DFT results

beta-gallia, Be-Ca pair (Be_{Ga}–Ca_{Ga}), charge 0, on the Ga site with 4 O at 1.84 to 1.87 Å and the Ga site with 6 O at 1.94 to 2.08 Å, atom: Ca with 6 O at 2.15 to 2.43 Å, part of the defect by HSE06 ΔSCF on r2SCAN geometries (remark: such values missed their lab check, which had only other elements) -> ΔE_B(Ca 2p) relative to Ca_Ga (q = -1) 1.11 eV
cubic Y2O3 (space group Ia-3), Ca on Y's site next to Hf on Y's site, charge 0, on the Y site with 6 O at 2.25 to 2.33 Å and the Y site with 6 O at 2.28 Å, atom: Ca with 6 O at 2.35 to 2.46 Å, part of the defect by r2SCAN ΔSCF (remark: such values missed their lab check, which had only other elements) -> ΔE_B(Ca 2p) relative to Ca_Y (q = -1) 0.37 eV, initial-state term of ΔE_B(Ca 2p) (reference: Ca on the Y site, defect charge -1) 0.37 eV, final-state component of the Ca 2p CLS (vs. Ca_Y with q = -1) 0.00 eV